Within DFT (r2SCAN), an O atom (bonded to 3 In and 1 Ga; 2.85 Å from the defect) at an O vacancy holding two H (charge 0; as two H on metals; the missing O was bonded to 1 In and 2 Ga; nearest metals Ga at 1.9 Å, Ga at 2.0 Å, In at 2.3 Å, In at 3.2 Å and Ga at 3.2 Å) in a-InGaO (In:Ga = 3:1) (remark: such values missed their lab check; a learned potential made the glass) is found to have a C_Q (e²qQ/h) of ¹⁷O of -1.43 MHz and a quadrupole asymmetry parameter η of 0.62. An O atom (bonded to 3 In and 1 Zn; 3.90 Å from the defect) at interstitial H (charge +1; as a hydroxyl; nearest metals Zn at 2.5 Å, In at 2.6 Å, Zn at 2.6 Å, Zn at 2.6 Å and Zn at 2.6 Å) in amorphous In-Zn oxide (In:Zn = 1:3) was studied in DFT (r2SCAN) (remark: such values missed their lab check; a learned potential made the glass; the sign means little, as η is near 1), where its C_Q (e²qQ/h) of ¹⁷O equals -1.85 MHz and its quadrupole asymmetry parameter η equals 0.92. Within HSE06 on r2SCAN geometries, an O atom (bonded to 3 In and 1 Zn; 3.41 Å from the defect) at an O vacancy (charge 0; the missing O was bonded to 4 In; nearest metals In at 1.7 Å, In at 2.2 Å, In at 2.3 Å, In at 2.6 Å and Zn at 3.1 Å) in a-InZnO (In:Zn = 1:1) (remark: such values missed their lab check; a learned potential made the glass; includes a lasting rearrangement of the glass) is found to have a C_Q (e²qQ/h) of ¹⁷O of 3.06 MHz. Within DFT (r2SCAN), an O atom (bonded to 2 In and 2 Zn; 2.84 Å from the defect) at an O vacancy holding two H (charge +2; as one H on metal and a hydroxyl; the missing O was bonded to 3 In; nearest metals In at 2.0 Å, In at 2.3 Å, In at 2.6 Å, In at 2.9 Å and In at 3.3 Å) in amorphous In-Ga-Zn-O (In:Ga:Zn = 5:1:6) (remark: such values missed their lab check; a learned potential made the glass) is found to have a C_Q (e²qQ/h) of ¹⁷O of -1.75 MHz and a quadrupole asymmetry parameter η of 0.45. Within HSE06 on r2SCAN geometries, an O atom (bonded to 1 In, 1 Ga and 2 Zn; 3.72 Å from the defect) at an O vacancy holding two H (charge 0; as two H on metals; the missing O was bonded to 1 In, 1 Ga and 2 Zn; nearest metals Ga at 1.9 Å, Zn at 2.1 Å, Zn at 3.1 Å, In at 3.3 Å and In at 3.4 Å) in amorphous InGaZnO₄ quenched at 270 K/ps (remark: such values missed their lab check; a learned potential made the glass; includes a lasting rearrangement of the glass) is found to have a C_Q (e²qQ/h) of ¹⁷O of 3.92 MHz. Within LAK on r2SCAN geometries, an O atom (bonded to 3 In and 1 Zn at 2.08 to 2.37 Å) in a-InZnO (In:Zn = 5:1) (defect-free, quenched sample 1) (remark: such values missed their lab check; a learned potential made the glass) is found to have a C_Q (e²qQ/h) of ¹⁷O of 1.24 MHz. Within DFT (r2SCAN), an O atom (bonded to 2 In and 2 Ga; 3.81 Å from the defect) at an O vacancy holding one H (charge +1; as H on metal; the missing O was bonded to 1 In and 2 Ga; nearest metals Ga at 1.7 Å, Ga at 1.9 Å, In at 2.2 Å, Ga at 3.4 Å and In at 3.4 Å) in amorphous In-Ga-Zn oxide (In:Ga:Zn = 1:4:1) (remark: such values missed their lab check; a learned potential made the glass) is found to have a C_Q (e²qQ/h) of ¹⁷O of 2.16 MHz and a quadrupole asymmetry parameter η of 0.61. An O atom (bonded to 3 In and 1 Zn; 3.29 Å from the defect) at an O vacancy (charge 0; the missing O was bonded to 2 In and 2 Zn; nearest metals In at 1.8 Å, Zn at 2.0 Å, Zn at 2.1 Å, In at 2.4 Å and Zn at 3.2 Å) in amorphous In-Ga-Zn oxide (In:Ga:Zn = 3:1:1) was studied in LAK on r2SCAN geometries (remark: such values missed their lab check; a learned potential made the glass), where its C_Q (e²qQ/h) of ¹⁷O equals -2.06 MHz.